## In5S7 (C2/m)
PET-MAD-S 1.6 (machine-learned potential) results
mean atomic volume: 23.1 Å^3/atom

## Li4OsH6 (R-3c), neutral Os vacancy, 44-atom cell
DD-RSH-CAM results
net spin magnetic moment per cell: 2 μB
highest spin moment of any atom: 0.937 μB

## Ag3Cu (100) (P4/nmm), 5.7 Å thick film
DFT-HSE06 results
calculated VBM–CBM gap: 0.00 eV

## TaMo5 (P-3m1)
PET-MAD-S 1.6 (machine-learned potential) results
isotropic shear modulus μ (Hill approximation): 92.50 GPa
modulus of elasticity (Hill average): 236.1 GPa
elastic constant C11: 296.9 GPa
elastic constant C12: 113.3 GPa
elastic constant C13: 117.7 GPa
elastic constant C33: 292.4 GPa

## SrCa2TeO6 (R-3), neutral Sr vacancy, 40-atom supercell
DFT (LDA) results
calculated max. energy gap near EF: 3.325 eV
calculated HOMO-LUMO energy gap ΔEHL: 0.000 eV

## MgCdHg2S4 (I-42m), Zn substituting for Cd, 1 in 8
DFT-HSE06 results
calculated max. energy gap near EF: 1.762 eV
calculated HOMO-LUMO energy gap ΔEHL: 1.762 eV

## DyTlSe2 (R-3m)
DFT-HSE06 results
total magnetic moment per atom: 1.24 Bohr magnetons per atom

## Pt4In (Imma)
SOGGA results
remark: doubtful: it includes the strain energy of another functional's geometry
heat of formation: -0.22 eV/atom

## delafossite CuInO2 (R-3m), Zn substituting for In, 1 in 7
mTASK results
calculated max. energy gap near EF: 1.283 eV
calculated HOMO-LUMO energy gap ΔEHL: 0.000 eV

## FeSi2 (P4/mmm), Ru substituting for Fe, 1 in 8
TM results
ΔE_sub: 0.25 eV

## LaTiSi (P4/nmm)
vdW-DF2 results
calculated VBM–CBM gap: 0.00 eV

## tetragonal yttrium disilicide, Zr-on-Y substitution, 1 out of 10
DFT-r2SCAN results
ΔE_sub: 1.03 eV